Simulation summary

Task: estimate the PET-OMat-S (machine-learned potential) result for vacancy-ordered double perovskite Rb2SnCl6 (Fm-3m).
Answer: K_0 10 GPa